M06-SX gives kyawthuite (SbBiO4) (space group C2/c) a calculated band gap of 4.23 eV.

DD-RSH-CAM gives hexagonal Ca<sub>4</sub>Nb<sub>2</sub>Se<sub>9</sub> (space group P6<sub>3</sub>/m, #176) a calculated band gap of 2.16 eV.

rev-vdW-DF2 gives AlGaSb2O8 (space group P2) a calculated band gap of 1.83 eV.

DFT (PBEsol) predicts that rhombohedral Sc<sub>6</sub>WO<sub>12</sub> (space group R-3, #148) has a calculated band gap of 3.22 eV.

HSE06 hybrid DFT gives trigonal GeSi<sub>2</sub>C<sub>3</sub> (space group P3m1, #156) a calculated band gap of 2.43 eV.

HSE06 hybrid DFT gives trigonal SrZrCu<sub>2</sub>Zn<sub>2</sub> (space group P-3m1, #164) a calculated band gap of 0.00 eV.

HSE06 hybrid DFT predicts that rhombohedral ordered CdS<sub>0.25</sub>Se<sub>0.75</sub> (space group R3m, #160) has a calculated band gap of 1.56 eV.

CAM-B3LYP predicts that hexagonal ordered Si<sub>0.5</sub>Ge<sub>0.5</sub> (space group P-6m2, #187) has a calculated band gap of 3.50 eV. In experiments on Si0.5Ge0.5 (alloy, amorphous), the optical gap is 1.43 eV (film, hydrogenated a-Si,Ge:H, about 50 at.% Ge, magnetron sputtered, Tauc plot).